HSE06 hybrid DFT run on LaBi2Sn3O6Br3 (Cm) finished: mass per unit volume = 6.833 g/cm³, average nearest-neighbor distance = 2.451 angstrom, a-axis lattice constant = 12.95 angstrom, lattice constant b = 5.586 angstrom, c = 10.56 angstrom, ∠(a, c) of the conventional cell = 127.4 °
r2SCAN meta-GGA run on Zr6O3N (R3) finished: mass per unit volume = 7.021 g/cm³, average nearest-neighbor distance = 2.257 angstrom, a-axis lattice constant = 5.631 angstrom, c = 15.74 angstrom, average bond length from O to its 6 closest atoms = 2.295 angstrom, average bond length from N to its 6 closest atoms = 2.264 angstrom
r2SCAN meta-GGA run on ZrTaW4 (P6_3mc) finished: mass per unit volume = 15.56 g/cm³, average nearest-neighbor distance = 2.789 angstrom, a-axis lattice constant = 5.351 angstrom, c = 8.675 angstrom, average bond length from Ta to its 16 closest atoms = 3.162 angstrom, average bond length from Zr to its 16 closest atoms = 3.162 angstrom
r2SCAN meta-GGA run on PdPt3Ni4Ge2Ti2 (I4mm) finished: mass per unit volume = 11.55 g/cm³, average nearest-neighbor distance = 2.450 angstrom, a-axis lattice constant = 5.171 angstrom, c = 12.56 angstrom, average bond length from Pd to its 13 closest atoms = 2.868 angstrom, average bond length from Pt to its 13 closest atoms = 2.876 angstrom